{"compound": "regular Hf–O bond, near-interface, HfO₂ on GaAs(110)", "system": "1.8 Å into the amorphous HfO2 from interface 1, the upper (110) face of GaAs against HfO2, total charge 0, reaction: Hf-O + H2 → Hf-H + H-O", "method": "RPBE", "remark": "one path at one site in one model; the products have a lower arrangement; not checked against measurements", "EFS relative to neutral site + H₂(g) [eV]": 1.71}
{"compound": "a regular Si-O bond near the interface of SiO2 on relaxed Si0.25Ge0.75(001)", "system": "0.4 Å into the Si0.25Ge0.75 from interface 1, total charge 0, reaction: Si-O + H2 → Si-H + H-O", "method": "HISS", "remark": "one path at one site in one model; the products have a lower arrangement; not checked against measurements", "EFS relative to neutral site + H₂(g) [eV]": 1.45}
{"compound": "ordinary Si-O bond near the interface of HfO₂ with Si(001)", "system": "0.1 Å into the Si from interface 2, the lower (001) face of Si against HfO2, total charge 0, reaction: Si-O + H2 → Si-H + H-O", "method": "RPBE", "remark": "one path at one site in one model; the products have a lower arrangement; not checked against measurements", "EFS relative to neutral site + H₂(g) [eV]": 2.24}